LDA gives Sc3PtC [Imma] a density of states within about 0.4 eV of the Fermi energy of 0.894 states/eV per atom.
PBEsol predicts that Ga substituting for B in Ti2TaB6 [P6/mmm] (1 in 18) has a density of states within about 0.4 eV of the Fermi energy of 0.231 states/eV per atom.
N12 predicts that the point defect C_O in Ba4In2O [P21/m] (1 in every 4 substituted) has a density of states within about 0.4 eV of the Fermi energy of 0.864 states/eV per atom.
PBEsol gives the neutral point defect v_Nb in Nb2VW [P4/mmm] (simulation box of 32 atoms) (remark: not the ground state; doubtful) a density of states within about 0.4 eV of the Fermi energy of 1.208 states/eV per atom.
r²SCAN predicts that CaPtSi [P213] has a density of states within about 0.4 eV of the Fermi energy of 0.246 states/eV per atom.
r²SCAN+D3(BJ)-ATM gives the point defect Au_Pd (site 5 of 7) in Pd13Ag3 [Amm2] (1 in every 26 substituted) a density of states within about 0.4 eV of the Fermi energy of 1.295 states/eV per atom.
r²SCAN+D3(BJ) predicts that the neutral point defect N_i in SrPd12 [Immm] (simulation box of 26 atoms) has a density of states within about 0.4 eV of the Fermi energy of 1.205 states/eV per atom.
OFR2 gives a neutral Ag-on-Mg antisite (next to 6 Ag and 2 Mg) in Mg4Ag3 [R-3] (28-atom cell) (remark: doubtful) a density of states within about 0.4 eV of the Fermi energy of 0.312 states/eV per atom.
TM gives the neutral point defect V_Pt (10-fold site) in Pt3Ni5GeSi3 [Pm] (simulation box of 24 atoms) a density of states within about 0.4 eV of the Fermi energy of 0.271 states/eV per atom.
HSE06 predicts that Si substituting for C (site 1 of 2) in Ti5C3P2 [R-3m] (1 in 12) has a density of states within about 0.4 eV of the Fermi energy of 0.308 states/eV per atom.
HSE06 gives the point defect Ni_Au in LaAuBi2 [P4/nmm] (1 in every 8 substituted) a density of states within about 0.4 eV of the Fermi energy of 0.332 states/eV per atom.
N12 gives the point defect Zr_Sc in ScTiNi [Pnma] (1 in every 8 substituted) a density of states within about 0.4 eV of the Fermi energy of 0.953 states/eV per atom.
PBEsol gives the neutral point defect V_Ga (site 3 of 4) in Y2ScGa9 [P4/mmm] (simulation box of 48 atoms) a density of states within about 0.4 eV of the Fermi energy of 0.376 states/eV per atom.
LDA gives Sr2IrGaO6 [C2/m] a density of states within about 0.4 eV of the Fermi energy of 0.565 states/eV per atom, a degree of spin polarisation around EF of -4.33 % and a maximum spin magnetic moment on a single atom of 0.205 μB.
PBEsol predicts that Co2PdPt [P-1] has a density of states within about 0.4 eV of the Fermi energy of 1.041 states/eV per atom, a degree of spin polarisation around EF of -66.54 % and a maximum spin magnetic moment on a single atom of 1.899 μB.
HSE06 predicts that a neutral Hf vacancy in HfIrRhSn [I-4m2] (32-atom cell) (remark: doubtful) has a density of states within about 0.4 eV of the Fermi energy of 0.256 states/eV per atom.
r²SCAN predicts that Zn substituting for Ag in Y3Ag2Al [P4/mmm] (1 in 8) has a density of states within about 0.4 eV of the Fermi energy of 0.627 states/eV per atom.
r²SCAN+D3(BJ)-ATM gives the point defect Re_Sb in famatinite-type Cu3SbSe4 (1 in every 4 substituted) a density of states within about 0.4 eV of the Fermi energy of 0.333 states/eV per atom.
PBEsol predicts that the point defect Zr_Hf in HfCuAl2 [P4/mmm] (1 in every 8 substituted) has a density of states within about 0.4 eV of the Fermi energy of 0.377 states/eV per atom.
r²SCAN predicts that the point defect Mo_Ti in Zr3Ti3Ge2P [P-62m] (1 in every 9 substituted) has a density of states within about 0.4 eV of the Fermi energy of 0.535 states/eV per atom.
HSE06 gives a neutral Pt vacancy (site 1 of 2) in Ba2Pt6SnGe [C2/m] (30-atom cell) a density of states within about 0.4 eV of the Fermi energy of 0.310 states/eV per atom.
HSE06+D3(BJ) gives a neutral Te-on-Se antisite in ZrTaSeTe3 [P3m1] (24-atom cell) a density of states within about 0.4 eV of the Fermi energy of 0.356 states/eV per atom.
r²SCAN predicts that CaPb3 [Pm-3m] (remark: doubtful) has a density of states within about 0.4 eV of the Fermi energy of 0.478 states/eV per atom.
r²SCAN+rVV10 predicts that the point defect Mo_W in W2Cr2CN3 [P-6m2] (doped with 25% molybdenum) has a density of states within about 0.4 eV of the Fermi energy of 0.551 states/eV per atom.
r²SCAN gives Cd substituting for Mg in Mg2HfPd9 [P4/mmm] (1 in 4) a density of states within about 0.4 eV of the Fermi energy of 0.745 states/eV per atom.
HSE06 predicts that Co2Ni8Zn [C2/m] has a density of states within about 0.4 eV of the Fermi energy of 0.313 states/eV per atom, a degree of spin polarisation around EF of -32.08 % and a maximum spin magnetic moment on a single atom of 2.158 μB.
r²SCAN+D3(BJ) gives the point defect As_Te (site 7 of 8) in NbWMo2Te8 [Pm] (1 in every 32 substituted) a density of states within about 0.4 eV of the Fermi energy of 0.329 states/eV per atom.
r²SCAN+SOC gives the neutral point defect V_Sn (10-fold site) in Ni3Sn4 [R-3m] (simulation box of 28 atoms) a density of states within about 0.4 eV of the Fermi energy of 0.435 states/eV per atom.
r²SCAN+D3(BJ)-ATM gives Ag2GeSbS4 [Pmn21] a density of states within about 0.4 eV of the Fermi energy of 0.113 states/eV per atom.
r²SCAN+SOC predicts that LaZrGe [I4/mmm] has a density of states within about 0.4 eV of the Fermi energy of 1.185 states/eV per atom.
PBEsol gives Ru8PbB9 [R3m] (far pair) a density of states within about 0.4 eV of the Fermi energy of 0.314 states/eV per atom.
PBEsol gives CaAg2Ge2 [Fmmm] a density of states within about 0.4 eV of the Fermi energy of 0.320 states/eV per atom.